Calculated properties

[r2SCAN] Y3SiO5N (space group Cmc21): volume per atom = 13 Å³/atom
[r2SCAN] Tl13Sb5O2 (space group P-1, triclinic): volume per atom = 31 Å³/atom
[r2SCAN+rVV10] CsPt2In3 (space group P-3m1, trigonal): volume per atom = 27 Å³/atom
[PBEsol] Sr2Ge5N8 (space group Cc, monoclinic): volume per atom = 14 Å³/atom
[r2SCAN] KInB2N2 (space group P63/mmc, hexagonal): volume per atom = 21 Å³/atom
[r2SCAN] CsTa2WSi6N12 (space group P-62m): volume per atom = 13 Å³/atom
[r2SCAN+rVV10] OsSbS (space group P21/c, monoclinic): volume per atom = 18 Å³/atom
[r2SCAN] Mo2P (space group P21/m): volume per atom = 15 Å³/atom